PBEsol on rescaled r2SCAN geometries predicts that a free-standing (101) nanofilm (thickness 1.26 nm) of tetragonal Al3Ru2 in I4/mmm (21-layer slab, Al-terminated on both sides, outermost Al–Al interlayer spacing 0.58 Å before relaxation, transport along [010] at 300 K) (remark: not checked against measurements) has a conductance per unit width in the ballistic limit (Fermi energy shifted by -0.2 eV) of 8.70 G₀/nm, a conductance per unit width in the ballistic limit (Fermi energy shifted by -0.1 eV) of 9.82 G₀/nm, a conductance per unit width in the ballistic limit (Fermi energy shifted by +0.1 eV) of 7.80 G₀/nm and a conductance per unit width in the ballistic limit (Fermi energy shifted by +0.2 eV) of 6.69 G₀/nm.
RPBE on rescaled r2SCAN geometries predicts that a free-standing 1.12 nm thick (110) film of HfN in Fm-3m (7 atomic layers, 300 K, current along [1-10]) (remark: not checked against measurements) has a conductance per unit width in the ballistic limit (Fermi energy shifted by -0.2 eV) of 11.6 G₀/nm, a conductance per unit width in the ballistic limit (Fermi energy shifted by -0.1 eV) of 11.8 G₀/nm, a conductance per unit width in the ballistic limit (Fermi energy shifted by +0.1 eV) of 11.8 G₀/nm and a conductance per unit width in the ballistic limit (Fermi energy shifted by +0.2 eV) of 11.4 G₀/nm.
PBEsol + non-self-consistent spin-orbit coupling on rescaled r2SCAN geometries gives a free-standing (001) nanofilm (thickness 0.55 nm) of orthorhombic hafnium disilicide in Cmcm (3 atomic layers thick, [1-10] transport direction, T = 300 K) (remark: not checked against measurements) a conductance per unit width in the ballistic limit (Fermi energy shifted by -0.2 eV) of 3.55 G₀/nm, a conductance per unit width in the ballistic limit (Fermi energy shifted by -0.1 eV) of 3.74 G₀/nm, a conductance per unit width in the ballistic limit (Fermi energy shifted by +0.1 eV) of 3.84 G₀/nm and a conductance per unit width in the ballistic limit (Fermi energy shifted by +0.2 eV) of 3.52 G₀/nm.
PBEsol on rescaled r2SCAN geometries gives a free-standing (110) nanofilm (thickness 2.95 nm) of tetragonal tungsten disilicide in I4/mmm (13 atomic layers thick, [1-10] transport direction, T = 300 K) (remark: not checked against measurements) a conductance per unit width in the ballistic limit (Fermi energy shifted by -0.2 eV) of 11.0 G₀/nm, a conductance per unit width in the ballistic limit (Fermi energy shifted by -0.1 eV) of 10.1 G₀/nm, a conductance per unit width in the ballistic limit (Fermi energy shifted by +0.1 eV) of 11.3 G₀/nm and a conductance per unit width in the ballistic limit (Fermi energy shifted by +0.2 eV) of 11.6 G₀/nm.
RPBE on rescaled r2SCAN geometries gives a free-standing (10-10) nanofilm (thickness 1.17 nm) of hexagonal ruthenium in P63/mmc (10 atomic layers thick, both surfaces Ru-terminated and cut 0.78 Å above the subsurface layer, ordered Cl overlayer of 8.7 atoms nm⁻² on top, T = 300 K, current in the [1-210] direction) (remark: not checked against measurements; functionals differ widely on its moments; the adsorbed atoms are so close that they probably repel and overlap) a ballistic conductance per unit width G/W of 18.2 G₀/nm, a ballistic conductance normalised to cross-sectional area of 1.19 ×10¹⁵ S/m², a specific ballistic conductance (G/A) divided by its bulk value of 0.829, a CRTA conductivity divided by the bulk value at identical τ of 0.572, a G↑/(G↑ + G↓) in the ballistic limit (↑ = majority spin) of 51 % and a ballistic conductance relative to the clean film along the same crystal direction of 0.889.
RPBE on rescaled r2SCAN geometries predicts that a free-standing (111) nanofilm (thickness 1.24 nm) of orthorhombic titanium disilicide in Fddd (a<b<c axis convention, 20 atomic layers, both sides ending in Si with the cut 0.28 Å above the next Si layer, ordered layer of adsorbed H (4.4 atoms/nm²) on the top surface, evaluated at 300 K for current along [1-10]) (remark: not checked against measurements) has a conductance per unit width in the ballistic limit (Fermi energy shifted by -0.2 eV) of 6.58 G₀/nm, a conductance per unit width in the ballistic limit (Fermi energy shifted by -0.1 eV) of 6.05 G₀/nm, a conductance per unit width in the ballistic limit (Fermi energy shifted by +0.1 eV) of 5.02 G₀/nm and a conductance per unit width in the ballistic limit (Fermi energy shifted by +0.2 eV) of 4.58 G₀/nm.
PBEsol on rescaled r2SCAN geometries gives a free-standing 1.24 nm thick (100) film of CoSi2 in Fm-3m (9 atomic layers, both faces Si-terminated, with 7.1 O atoms/nm² adsorbed in an ordered layer on the top face, 300 K, current along [001]) (remark: not checked against measurements) a conductance per unit width in the ballistic limit (Fermi energy shifted by -0.2 eV) of 10.1 G₀/nm, a conductance per unit width in the ballistic limit (Fermi energy shifted by -0.1 eV) of 9.66 G₀/nm, a conductance per unit width in the ballistic limit (Fermi energy shifted by +0.1 eV) of 9.18 G₀/nm and a conductance per unit width in the ballistic limit (Fermi energy shifted by +0.2 eV) of 8.35 G₀/nm.
r²SCAN predicts that a free-standing (010) nanofilm (thickness 0.39 nm) of orthorhombic AlCu3 in Pmmn (a shorter than b, 3 atomic layers, Al/Cu-terminated on both faces, 300 K, current along [001]) (remark: not checked against measurements) has a ballistic conductance per unit width G/W of 4.12 G₀/nm, a ballistic conductance normalised to cross-sectional area of 0.828 ×10¹⁵ S/m², a specific ballistic conductance (G/A) divided by its bulk value of 0.878 and a CRTA conductivity divided by the bulk value at identical τ of 0.717.